Calculated properties

| Crystal | Space group | Case | Method | Remark | Result |
|---|---|---|---|---|---|
| WTaS5 | C2/c | at a pressure of 1.5 GPa | DFT-r2SCAN | - | calculated electronic band gap 0.00 eV |
| Ni2SrP2 | I4/mmm | biaxially strained by +2.4% in the (110) plane | rMS-RPBEl | - | electronic density of states near the Fermi level (within about 0.2 eV) 0.621 states/eV per atom; energy difference ΔE with respect to the unstrained lattice 5.250 meV/atom; mean in-plane stress (negative in compression) 2.325 GPa |
| carbon dioxide | Pnma | relaxed from Pna2_1 | SevenNet-l3i5+D3(BJ) (machine-learned potential) | doubtful: it relaxed to a cell whose proportions differ from the given one's by over 8% | formation enthalpy -1.32 eV per atom |
| ordered Ga0.2Al0.8As0.4Sb0.6 | I-4m2 | -1.5% (001) biaxial strain, out-of-plane dimension fixed | AK13 | - | harmonic mean of the directional hole effective masses 0.269 m_e |
| WTa2SiC4 | P3m1 | biaxially strained by +2.25% in the (0001) plane | DFT-r2SCAN | - | a 3.327 Å; cell length c 11.01 Å; mass per unit volume 9.783 g/cm3; ⟨dNN⟩ 1.991 Å; minimum first-shell distance around Si 1.914 Å; longest center-to-vertex distance in the Si coordination polyhedron 2.000 Å |
| Mo2TaS3Se3 | Cm | biaxially strained by +1% in the (001) plane | v2-sregTM | - | electronic density of states near the Fermi level (within about 0.2 eV) 0.337 states/eV per atom |
| CdRbCl2Br | P4/mmm | - | BLYP | - | harmonic mean of the directional hole effective masses 1.579 m_e; Voigt–Reuss–Hill shear modulus 11.46 GPa; Young's modulus (Voigt–Reuss–Hill average) 29.92 GPa; C11 47.59 GPa; C12 16.26 GPa |
| MgHg2ZnS4 | R3m | - | SCAN+rVV10 | - | harmonic mean of the directional hole effective masses 0.284 m_e |